{"compound": "Mn2VGe", "space_group": "P4/mmm", "method": "r²SCAN", "elastic constant C11 [GPa]": 185, "elastic constant C12 [GPa]": 28.2, "elastic constant C13 [GPa]": 78.4, "elastic constant C33 [GPa]": 113, "elastic constant C44 [GPa]": 99.2, "elastic constant C66 [GPa]": 57.7}
{"compound": "Sr5LaMg6", "space_group": "Immm", "method": "r²SCAN", "elastic constant C44 [GPa]": 21.4, "elastic constant C55 [GPa]": 5.2, "elastic constant C66 [GPa]": 20.9}
{"compound": "C7H16F3NO3S", "space_group": "P-1", "method": "r2SCAN+rVV10", "elastic constant C24 [GPa]": -0.7, "elastic constant C25 [GPa]": 0.1, "elastic constant C26 [GPa]": 0.2, "elastic constant C34 [GPa]": -0.1, "elastic constant C35 [GPa]": 0.7, "elastic constant C36 [GPa]": 0.3}
{"compound": "C12H14N2S6", "space_group": "P-1", "method": "r2SCAN+rVV10", "elastic constant C45 [GPa]": 0.0, "elastic constant C46 [GPa]": 0.4, "elastic constant C56 [GPa]": -0.4}
{"compound": "La2RuZn2", "space_group": "C2/m", "method": "r²SCAN", "elastic constant C11 [GPa]": 77.7, "elastic constant C12 [GPa]": 46.9, "elastic constant C13 [GPa]": 38.7, "elastic constant C22 [GPa]": 87.4, "elastic constant C23 [GPa]": 43.6, "elastic constant C33 [GPa]": 87.2}
{"compound": "C14H15NO2", "space_group": "P-1", "method": "r2SCAN+rVV10", "elastic constant C24 [GPa]": -1.9, "elastic constant C25 [GPa]": -1.5, "elastic constant C26 [GPa]": 2.1, "elastic constant C34 [GPa]": 4.8, "elastic constant C35 [GPa]": -3.2, "elastic constant C36 [GPa]": -1.3}
{"compound": "Mg2PtZn6", "space_group": "C2/m", "method": "r²SCAN", "remark": "elastically unstable", "elastic constant C11 [GPa]": 98.1, "elastic constant C12 [GPa]": 72.3, "elastic constant C13 [GPa]": 89.1, "elastic constant C22 [GPa]": 169, "elastic constant C23 [GPa]": 42.1, "elastic constant C33 [GPa]": 144}
{"compound": "ordered Hf0.5Ti0.5Bi2", "space_group": "I422", "method": "r2SCAN+rVV10", "elastic constant C11 [GPa]": 155, "elastic constant C12 [GPa]": 37.8, "elastic constant C13 [GPa]": 57.9, "elastic constant C33 [GPa]": 130, "elastic constant C44 [GPa]": 25.8, "elastic constant C66 [GPa]": 48.3}